[DFT (LDA)] HgCd5Se2Te4 [P3m1]: E_f = -0.35 eV per atom
[PBE+U] Mg2VF8 [I-42m]: E_f = -3.36 eV per atom
[PET-OMat-S (machine-learned potential)] Co2Ni [Cm]: E_f = -0.01 eV per atom
[MS2] MnP-type vanadium(II) sulfide (remark: doubtful: it includes the strain energy of another functional's geometry): E_f = -0.97 eV per atom [expt.: VS (B8, P63/mmc): formation enthalpy -188 kJ/mol (298 K)]
[MACE-MPA-0 (machine-learned potential)] Ag3Cu3Sn2 [Pm]: E_f = 0.05 eV per atom
[DFT-PBEsol] Co2IrPd2Si5 [P4mm]: E_f = -0.41 eV per atom
[r²SCAN+rVV10] stannous selenide [P63/mmc] (remark: doubtful: it includes the strain energy of another functional's geometry): E_f = -0.37 eV per atom [expt.: SnSe (Pnma): formation enthalpy -88.7 kJ/mol (298.15 K)]
[PBE+D3(BJ)] NaGaSSe [P-6m2]: E_f = -0.34 eV per atom
[SevenNet-l3i5+D3(BJ) (machine-learned potential)] stishovite (SiO2) [P42/mnm]: E_f = -2.73 eV per atom [expt.: formation enthalpy -874.4 kJ/mol (stishovite, 298 K)]
[DFT (LDA)] AlSb2PTe5 [P3m1]: E_f = -0.04 eV per atom
[DFT (LDA)] SnGeSb4Se8 [Cm] (remark: doubtful: it includes the strain energy of another functional's geometry): E_f = -0.16 eV per atom
[MACE-MPA-0 (machine-learned potential)] MnCo3 [Pm-3m] (remark: not the ground state): E_f = 0.02 eV per atom
[DFT (LDA)] MgTiSe3 [Cm]: E_f = -1.03 eV per atom
[DFT (r2SCAN)] Rb2TiCl4Br2 [Imm2] (remark: doubtful: it includes the strain energy of another functional's geometry): E_f = -2.01 eV per atom
[DFT-PBE] PbSi4Ge5 [I-4m2]: E_f = 0.12 eV per atom
[PBEsol+D3(BJ)] germanium(IV) oxide [R32]: E_f = -1.56 eV per atom [expt.: GeO2 (phase not stated): formation enthalpy -538 kJ/mol (298 K)]
[SevenNet-l3i5 (machine-learned potential)] Hf2SnSiO8 [I-4m2]: E_f = -2.75 eV per atom
[DFT (LDA)] CdSnSi2O6 [C2/c] (remark: doubtful: it includes the strain energy of another functional's geometry): E_f = -2.36 eV per atom
[DFT (r2SCAN)] Ga5YN6 [P3m1] (remark: doubtful: it includes the strain energy of another functional's geometry): E_f = -0.71 eV per atom
[PBE+U] KV4Mn3O12 [P1]: E_f = -2.30 eV per atom
[WC] chalcopyrite copper aluminum selenide (remark: doubtful: it includes the strain energy of another functional's geometry): E_f = -0.60 eV per atom
[r²SCAN+rVV10] Si2SeCTe5 [P3m1]: E_f = 0.56 eV per atom
[PBE+D3(BJ)] LuScCl6 [R3]: E_f = -2.32 eV per atom
[DFT-PBEsol] FeCo5Pd2 [P3m1] (remark: doubtful: it includes the strain energy of another functional's geometry): E_f = 0.09 eV per atom